Computed values

Task: estimate the PBEsol ΔSCF on r2SCAN geometries result for Ca on Hf's site next to W on Hf's site in monoclinic HfO2 in P21/c (charge 0, atom: Ca with 7 O at 2.19 to 2.42 Å, part of the defect) (remark: such values missed their lab check, which had only other elements).
Answer: Ca 2p core-level shift with respect to Ca_Hf in the -2 charge state 0.63 eV